With DFT (PBEsol), we obtain for Al2ScB2N5 (space group No. 44) a heat of formation of -1.09 eV per atom.

With Stillinger-Weber (force field), we obtain for Cd3Hg2Te5 (space group Imm2) a lowest optical phonon frequency at Γ (imaginary shown as negative) of 37.83 1/cm.